formula; space group; functional; remark; result
Pnma Cs2S(100) on I-42d CuGaSe2(103); -; r2SCAN+rVV10; -; "ideal work of separation 0.482 J/m^2; shortest interatomic distance across the interface 2.10 Å; interface dipole potential step ΔV -2.03 eV"
Im-3m Nb(100) on R-3m KLaO2(10-14); -; r2SCAN+rVV10; this method failed a lab check: work of separation; ideal work of separation 1.37 J/m^2
Ca₅As₄P₄; C2/m; r²SCAN; -; bulk modulus B0 51 GPa
MoSeS on ZrSeS; -; HSE06 with r2SCAN's spin-orbit shift; -; "theoretical band gap of the bottom layer 1.38 eV; theoretical band gap of the top layer 1.94 eV"
P-3m1 PtSe2(0001) on Pm-3m TbMg(110); -; r2SCAN+rVV10; -; "ideal work of separation 2.01 J/m^2; shortest interatomic distance across the interface 2.52 Å; contact potential difference Φ(film) − Φ(substrate) 1.28 eV"
tetragonal HfO₂(001)/Ca₃Ti₂O₇(100) interface; -; r2SCAN+rVV10; -; "ideal work of separation 1.17 J/m^2; shortest interatomic distance across the interface 2.02 Å; interface dipole potential step ΔV 2.97 eV"
F-43m AlAs(110) on Pnma Sr3SiO(001), fit 2; -; r2SCAN+rVV10; -; "ideal work of separation 1.23 J/m^2; shortest interatomic distance across the interface 2.31 Å; interface dipole potential step ΔV 2.35 eV"
Pt(111)/Ba₅Ta₄O₁₅(0001) interface; -; r2SCAN+rVV10; -; "shortest interatomic distance across the interface 2.71 Å; interface dipole potential step ΔV 2.91 eV"
YB₄(100)/Co₂B(110) interface; -; r2SCAN+rVV10; -; "ideal work of separation 3.78 J/m^2; shortest interatomic distance across the interface 1.99 Å; contact potential difference Φ(film) − Φ(substrate) -1.08 eV"
RbLuSe₂(0001) deposited on InPO₄(010); -; r2SCAN+rVV10 with HSE06 band edges; -; "VBO (film − the substrate) 2.88 eV; CBO (film − the substrate) 1.01 eV"
Sr₂ZnN₂(001) deposited on AlInAs₂(001) [zincblende (100)]; -; r2SCAN+rVV10 with HSE06 band edges; -; "VBO (film − the substrate) 0.822 eV; CBO (film − the substrate) 1.04 eV"
Pt(100)/6H SiC(101̄0) interface; -; r2SCAN+rVV10; this method failed a lab check: work of separation; ideal work of separation 4.40 J/m^2